the gas-phase reaction AlCl2(NMe2) → AlHCl2 + MeN=CH2 was studied in PBE0-D3(BJ) (remark: not checked against measurements), where its reaction enthalpy at 298 K equals 193.1 kJ mol⁻¹ and its reaction entropy at a temperature of 298 K and a pressure of 1 bar equals 170 J/(mol K).